HfRu4Ge3 (Pmmm) was studied in PET-MAD-S 1.6 (machine-learned potential), where its bulk elastic modulus equals 200 GPa.

Within DFT-HSE06, La2Fe17 (R-3m) (-1% biaxial strain in the (0001) plane) is found to have a calculated band gap of 0.00 eV.